r2SCAN+rVV10 shifted to the HSE06 gap run on NbHTeSe [R3m] finished: RI (long-wavelength limit) = 3.47, high-frequency relative permittivity = 12.0, refractive index at 589 nm = 4.15, birefringence in the long-wavelength limit = 0.364, double refraction for 589 nm light = 0.592, absorption threshold for vertical transitions at α = 1 μm⁻¹ = 2.17 eV
r2SCAN+U run on Ca4NiCo3Si8O24 [P1] finished: elastic constant C11 = 237 GPa, elastic constant C12 = 74.1 GPa, elastic constant C13 = 73.3 GPa, elastic constant C22 = 220 GPa, elastic constant C23 = 79.3 GPa, elastic constant C33 = 216 GPa